Computed values

1. zinc-blende GaBi in F-43m, (110) surface, 13.4 Å film: DFT (PBEsol) work function Φ 4.12 eV
2. MnCoLuSi2 in No. 119, (100) surface, 7.7 Å thick film: DFT (PBE) work function Φ 4.21 eV
3. Zr2Hf2N3 in No. 160, (11-20) surface, 6.4 Å thick film: DFT (PBE) work function Φ 3.38 eV
4. EuGe2-type calcium disilicide, (11-20) surface, 7.8 Å thick film: PBE+D4 work function Φ 4.06 eV